First-principles data

Crystal	Symmetry	Functional	Remark	ΔE_f [eV atom⁻¹]	lab value
LiZrIrSi	#216	MACE-MPA-0 (machine-learned potential)	-	-0.78	-
Nb2MoSe6	C2/m	OFR2	doubtful: it includes the strain energy of another functional's geometry	-0.81	-
RhRu4Ni3	#10	DFT-LDA	-	0.15	-
AgCuIn2Bi4	P3m1	PET-OMat-S (machine-learned potential)	-	0.11	-
Sc3Au2Ga4	#12	SevenNet-0 (machine-learned potential)	-	-0.69	-
Cr5Se4	#87	MACE-MPA-0 (machine-learned potential)	-	-0.21	-
Ba2Lu2O5	#12	vdW-DF2	doubtful: it includes the strain energy of another functional's geometry	-3.42	-
Ni2AgCuIn2	#187	HSE06 hybrid DFT	-	0.09	-
KHgO	C2/m	MACE-MPA-0 (machine-learned potential)	-	-0.81	-
Hf2Pt2SSe7	#156	DFT-LDA	doubtful: it includes the strain energy of another functional's geometry	-0.90	-
AuInSe2	#166	DFT-LDA	-	-0.21	-
Ni2BiSbO8	#44	GGA-PBEsol	-	-0.95	-
K2LaReN4	I-4	HSE06 hybrid DFT	doubtful: it relaxed to a cell whose proportions differ from the given one's by over 8%	-0.58	-
Rb3K2LiBi2	R-3m	WC	doubtful: it includes the strain energy of another functional's geometry	-0.48	-
ScAl2	#191	HSE06 hybrid DFT	doubtful: it includes the strain energy of another functional's geometry	-0.52	ScAl2 (Fd-3m): formation enthalpy = -141.6 kJ/mol (reaction calorimetry)
MgYAg2	#194	SOGGA11	-	-0.34	-
C56H62Si2	#2	rVV10	-	-0.12	-
Ge3Si5	Fmm2	vdW-DF3-opt1	doubtful: it includes the strain energy of another functional's geometry	0.01	-
AgCoCl3	#36	r2SCAN+D3(BJ)	-	-0.85	-
Ag2CuSiTe4	I-42m	r2SCAN meta-GGA	-	-0.10	-
Ni3In2	#164	PET-OMat-S (machine-learned potential)	-	-0.01	-
Ca2BiTaO6	#38	r2SCAN meta-GGA	-	-2.64	-
Sr2In3GaO8	#166	r2SCAN meta-GGA	-	-2.19	-
Sb2InSn	#123	optB88-vdW	-	0.03	-